Calculated properties

ordered Ga₀.₆₂₅Al₀.₃₇₅P₀.₆₂₅As₀.₃₇₅ in Pm, No. 6, neutral gallium on the arsenic site (site 1 of 3), cell size N_atoms = 32
functional: HLE17
remark: doubtful: the moment doesn't fit the electron count, so bands are partly filled on this k-mesh
cell spin magnetic moment: 0.664 Bohr magnetons
maximum local spin moment: 0.122 Bohr magnetons

AlTa₄C₃ in P6₃/mmc, No. 194, iron at the tantalum position (3-fold site), doped with 12.5% iron
functional: DFT-PBEsol
density of states within about 0.4 eV of the Fermi energy: 0.261 states/eV per atom